crystal, space group, case, theory, atomic volume [Å^3/atom]
ordered Hf0.5Ti0.5SiO4, Cmmm, superlattice with 2/2 periodicity, PBE, 10.0